amorphous SiO2 with 4.1 OH groups/nm², C atom (in a molecule with no bond to the surface; bonded to H, O and C) of intact adsorbed MeCHO, θ = 0.69 nm⁻²
functional: r2SCAN ΔSCF on r2SCAN+rVV10 geometries
remark: not checked against measurements; one small patch, and a learned potential made the glass; the surface is metastable, as it has a lower form; at best metastable, as a reacted form is lower; less sure, as electrons probably drifted into a level that the hole pulls down
core-level C 1s binding-energy shift (relative to C bonded to H, O and C in gaseous MeCHO): 0.40 eV
final-state (screening) part of the C 1s shift (relative to C bonded to H, O and C in gaseous MeCHO): -1.04 eV